Task: estimate the DFT-r2SCAN result for MgZr [P4/nmm].
Answer: formation energy 0.01 eV per atom

Task: estimate the DFT-r2SCAN result for Pt2Zn [P2/m].
Answer: formation energy -0.42 eV per atom

Q: What does DFT-r2SCAN give for La2As3S [P2_1/m]?
A: The formation energy is -1.45 eV per atom.

Task: estimate the HSEsol result for CaScAl3O7 [P-1].
Answer: formation energy -3.31 eV per atom

Q: What does r2SCANh give for CaAs [P-62m]?
A: The formation energy is -1.30 eV per atom.

Task: estimate the DFT-r2SCAN result for Ga5(As4O13)(AsO4)3 [P3].
Answer: formation energy -1.51 eV per atom

Task: estimate the r2SCAN+U result for Ca3MoO6 [R3].
Answer: formation energy -2.89 eV per atom

Task: estimate the DFT-r2SCAN result for KCu2PS4 [Pmn2_1].
Answer: formation energy -0.58 eV per atom

Task: estimate the DFT-r2SCAN result for Pd3Cl8 [R-3m].
Answer: formation energy -0.57 eV per atom

Task: estimate the r2SCAN+rVV10 result for 2H-Au.
Answer: formation energy 0.00 eV per atom

Task: estimate the r2SCAN+rVV10 result for InBF4 [Pnma].
Answer: formation energy -2.73 eV per atom

Task: estimate the DFT-r2SCAN result for Hf4V2O [Fd-3m].
Answer: formation energy -0.78 eV per atom

Task: estimate the r2SCAN+rVV10 result for SrSc2Hf4S12 [P-31m].
Answer: formation energy -1.99 eV per atom

Task: estimate the DFT-r2SCAN result for BaLaZr3Os2SnS [P4/nmm].
Answer: formation energy -1.03 eV per atom

Task: estimate the DFT-r2SCAN result for TaPtAl [F-43m].
Answer: formation energy -0.78 eV per atom

Task: estimate the DFT-r2SCAN result for Nb4WC5 [I4/m].
Answer: formation energy -0.46 eV per atom